Crystal  Symmetry  System  Theory  Remark  Result
ScIn2Cu3O6  C2/m, No. 12  -  MACE-MPA-0 (machine-learned potential)  -  V/N 14.0 Å³ per atom
double perovskite NbScBa2O6  -  -0.8% biaxial strain in the (001) plane  DFT (PBEsol)  -  V/N 13.6 Å³ per atom
InBN2  Cm, No. 8  -  DFT (PBEsol)  without LO-TO splitting  ω_max(Γ) 1041 cm⁻¹
NiHfSi4  R-3m, No. 166  -  r2SCAN meta-GGA  -  density of states within about 0.2 eV of the Fermi energy 0.295 states/eV per atom
ordered Cd2Sn0.25Si0.25Ge0.5  I4/mmm, No. 139  -  PET-OMat-S (machine-learned potential)  -  formation energy 0.13 eV atom⁻¹
ordered GeS0.25Se0.25Te0.5  Pm, No. 6  +2.25% shear strain between [100] and [010]  DFT (PBE)  doubtful: the gap is so narrow that the bands may be inverted  CBM effective mass 0.31 m_e
Ag4NaBr5  C2/m, No. 12  +1.6% biaxial strain in the (001) plane  DFT (PBE)  -  d_max from Ag to its first coordination shell 2.990 Å; strain perpendicular to the (001) plane -1.814 %
WMoSe4  -  sheet  DFT (PBE)  -  direction-averaged hole mass m_h (harmonic mean) 0.538 m_e
RuHfSr2O6  I4/m, No. 87  -2.4% uniaxial strain along [110]  revPBE  -  calculated band gap 0.00 eV
Sn2ScTaO6  P4/mmm  -  DFT (PBE)  doubtful  direction-averaged hole mass m_h (harmonic mean) 0.415 m_e
Cd2SSe  P3m1  P3m1 order with 50% unlike pairs  DFT (PBEsol)  -  relative energy taking the P3m1 atomic ordering with 25% unlike-species pairs as zero 0.466 meV/atom
Ta3NbTi2C6  C2  -  DFT (PBE)  -  V/N 10.9 Å³ per atom
Sc2Zn2O5  P63/mmc, No. 194  -  DFT (PBE)  -  ρ 4.391 g/cm^3; ⟨d_NN⟩ 2.014 Å; a 3.370 Å; c 23.13 Å; average distance from the Sc site to the atoms in its nearest-neighbour shell 2.115 Å
PbGeS2  Pmc21, No. 26  -1% uniaxial strain along [100]  rev-vdW-DF2  -  d_max from S to its first coordination shell 2.496 Å; mean ε_trans 0.412 %
NbTaO5  Pmm2, No. 25  -  DFT-LDA  -  V/N 13.5 Å³ per atom
Al2V3Ti3C4  P-3m1, No. 164  -  SevenNet-l3i5 (machine-learned potential)  -  elastic stiffness coefficient c44 61.04 GPa
GeSb2Te4  R3m  -1.5% uniaxial strain along [1-100]  rev-vdW-DF2  -  V/N 31.0 Å³ per atom
InAgPCl  P3m1, No. 156  +3% biaxial strain in the (10-10) plane  DFT (PBE)  -  V/N 28.3 Å³ per atom
TlScSe2  R-3m, No. 166  -3.6% uniaxial strain along [0001]  PET-OMat-S (machine-learned potential)  -  minimum optical phonon frequency ω_min at the Γ point (imaginary modes negative) 50.60 cm⁻¹
PtCo2Si6  Immm, No. 71  -0.75% biaxial strain in the (100) plane  DFT (PBEsol)  -  d_max from Si to its first coordination shell 2.961 Å; strain perpendicular to the (100) plane 0.692 %
ordered Si0.5Ge0.5  R3, No. 146  -  Tersoff (force field)  doubtful: it relaxed to a cell whose proportions differ from the given one's by over 8%  V/N 19.3 Å³ per atom
YCs3Br6  Fm-3m, No. 225  at 3 GPa  DFT-LDA  -  calculated band gap 4.21 eV
ordered GeS1.5Se0.5  P3m1, No. 156  -  MACE-MPA-0 (machine-learned potential)  doubtful: it includes the strain energy of another functional's geometry  formation energy -0.15 eV atom⁻¹
cubic SrSnO3  Pm-3m  -  rigid-ion Morse (force field)  -  shear modulus (VRH average) 92.97 GPa; aggregate Young's modulus Y (VRH) 232.5 GPa; elastic stiffness coefficient c11 288.4 GPa; elastic stiffness coefficient c12 88.64 GPa; elastic stiffness coefficient c44 88.63 GPa; Poisson's ratio (Voigt–Reuss–Hill average) 0.250